Calculated properties

At the AM05 level, Nb5Si3 (Fmmm, No. 69) shows a mean density of states in a window of roughly ±0.4 eV centred on E_F of 0.425 states/eV per atom.